DFT results

Cu$_2$InGaSe$_2$O$_2$ (Fmm2) was studied in DFT-HSE06, where its computed band gap E$_g$ equals 0.00 eV.
Ti$_3$ZnIn$_2$ (P4/mmm) was studied in DFT (LDA), where its DOS within ~0.4 eV of E$_F$ equals 0.981 states/eV per atom.
NaTlS (P3m1) was studied in DFT-PBEsol, where its θ$_D$ from elastic constants equals 135.3 K.
PdAu$_2$Zn (I$\bar{4}$m2) was studied in WC (remark: doubtful: it includes the strain energy of another functional's geometry), where its ΔH$_f$ equals -0.26 eV per atom.